Calculations on the H interstitial (H_i) in monoclinic CaGeSiO5 (C2/c, No. 15) (in the growth regime where the defect forms most readily) with r2SCAN with HSE06 band edges (remark: further charges may be stable) yield a defect formation energy of the +1 charge state for EF at the valence band edge of -1.93 eV and a defect formation energy of the -1 charge state for EF at the valence band edge of 7.13 eV.
Calculations on a neutral Se vacancy defect (Vac_Se) in orthorhombic ordered Hg0.5Cd0.5Se (Pmn21, No. 31) (under Se-rich growth conditions, 2a site at x = 0, y = 0.08, z = 0.62) with r2SCAN+rVV10 yield a ΔEf of 1.70 eV.
With r2SCAN with HSE06 band edges, we obtain for a Dy-on-Hf substitution (Dy_Hf) in monoclinic ordered Hf0.5Ti0.5O2 (P2/c, No. 13) a 300 K emission peak width (FWHM) for capture of a CBM electron by the 0 charge state of 0.62 eV.
With hybrid DFT (HSE06), we obtain for the (10-1) surface of Ba2GeTe2S2 (P21/m) (ending in Ba over Te and 2 S, from the bulk band edges) an ionization potential of 4.43 eV.